crystal & space group & system & theory & remark & E − E(FM start) [meV per Co atom] \\
\hline
Al1 Co5 & Amm2, no. 38 & spin-restricted & DFT-PBEsol & doubtful & 156.0 \\
Al2 Co7 & P-3m1, no. 164 & spin-restricted & RPA@PBEsol & doubtful: it includes the strain energy of another functional's geometry & 278.9 \\
Co1 F6 Sn1 & I4/m, no. 87 & AFM, alternating (110) planes & vdW-DF-cx & doubtful: it includes the strain energy of another functional's geometry & -1.24 \\
Co2 Pd1 Sc4 Zn1 & R-3m, no. 166 & AFM, alternating (10-10) planes & DFT-r2SCAN & doubtful: it includes the strain energy of another functional's geometry & 32.01 \\
Ag2 Al2 Co1 & R3m, no. 160 & AFM, alternating (0001) planes & DFT-r2SCAN & doubtful: it includes the strain energy of another functional's geometry & -1.68 \\
Co1 In1 La3 S7 & P63, no. 173 & spin-restricted & DFT-PBEsol & doubtful: the cells may differ in a second way, such as a distortion that only some of them made, so their differences needn't come from the stated change & 122.7 \\
Co5 Ta1 & Cmmm, no. 65 & spin-restricted & DFT-r2SCAN & doubtful: it includes the strain energy of another functional's geometry & 214.2 \\
Co4Ga & I4/m & no spin & RPA@PBEsol & doubtful: it includes the strain energy of another functional's geometry & 153.2 \\
Co1 Hf2 In1 & P4/mmm, no. 123 & AFM, alternating (001) planes & DFT-r2SCAN & doubtful: it includes the strain energy of another functional's geometry & -0.61 \\
Ba2 Co1 O6 P1 & Fm-3m, no. 225 & spin-restricted & DFT (LDA) & doubtful: it includes the strain energy of another functional's geometry & 605.3 \\
Br6 Co1 Pt1 & C2/m, no. 12 & AFM, alternating (110) planes & DFT-r2SCAN & doubtful: it includes the strain energy of another functional's geometry & -1.89 \\
La3CoAlS7 & P63 & no spin & DFT-PBEsol & - & 90.44 \\
hexagonal tricobalt nitride & - & spin-restricted & WC & doubtful: it includes the strain energy of another functional's geometry & 12.89 \\
Co1 Pt7 & Fm-3m, no. 225 & spin-restricted & DFT-HSE06 & doubtful: it includes the strain energy of another functional's geometry & 3220 \\
Au5 Co1 & Cmmm, no. 65 & spin-restricted & DFT (LDA) & doubtful: it includes the strain energy of another functional's geometry & 152.7 \\
CsCl-type cobalt monosilicide & Pm-3m, no. 221 & spin-restricted & DFT-r2SCAN & doubtful: it includes the strain energy of another functional's geometry & 139.9 \\
Co2 Ge1 La2 P2 Si1 & P21/m, no. 11 & AFM, alternating (010) planes & HISS & doubtful: it includes the strain energy of another functional's geometry & 113.4 \\
Bi1 Co2 O6 Sb1 & R-3, no. 148 & spin-restricted & optB88-vdW & doubtful: it includes the strain energy of another functional's geometry & -25.31 \\
Co4 Ge1 La2 N2 Si1 & Amm2, no. 38 & spin-restricted & DFT-HSE06 & doubtful: it includes the strain energy of another functional's geometry & 503.8 \\
Cl3 Co1 Li1 & Cmc21, no. 36 & AFM, alternating (001) planes & HSE06+D3(BJ) & doubtful: it includes the strain energy of another functional's geometry & 0.19 \\
Al1 Co6 Sn5 & Cmmm, no. 65 & spin-restricted & DFT (LDA) & doubtful: it includes the strain energy of another functional's geometry & -7.31 \\
Al2 Co3 Si1 & P4/mmm, no. 123 & AFM, alternating (110) planes & mBEEF & doubtful: it includes the strain energy of another functional's geometry & 66.10 \\
Co3Pd & P-6m2 & no spin & DFT-r2SCAN & doubtful: it includes the strain energy of another functional's geometry & 673.8 \\
ScCoC & P42/mmc & spins alternating (110) planes & r²SCAN-L & doubtful: it includes the strain energy of another functional's geometry & -10.41 \\
WCo2Pt & I-4m2 & spins alternating (100) planes & DFT-r2SCAN & doubtful: it includes the strain energy of another functional's geometry & 112.3 \\
Co5Pd2 & Immm & no spin & DFT-PBEsol & doubtful & 228.6 \\
BaYCo2O5 & P4/mmm & spins alternating (001) planes & DFT-r2SCAN & doubtful & -100.6 \\
Co2 W1 & Fd-3m, no. 227 & AFM, alternating (001) planes & TM & doubtful: it includes the strain energy of another functional's geometry & 0.97 \\
Sr2CaCoS6 & P21/c & no spin & DFT-r2SCAN & doubtful & 98.68 \\
Co3Pd2 & R-3m & no spin & DFT-HSE06 & doubtful: it includes the strain energy of another functional's geometry & 1558 \\
LaCoGe & P4/nmm & spins alternating (100) planes & vdW-DF-cx & doubtful: it includes the strain energy of another functional's geometry & 19.67 \\
CoPt4 & I4/mmm & spins alternating (101) planes & DFT-r2SCAN & doubtful: it includes the strain energy of another functional's geometry & 108.9 \\